crystal, space group, system, theory, longest Bi bond length in the first coordination shell [Å], lattice strain perpendicular to the (010) planes [%]
BiNa2SeTe3Y, "Pm, #6", (010) in-plane biaxial strain of -1%, r²SCAN, 3.123, 0.545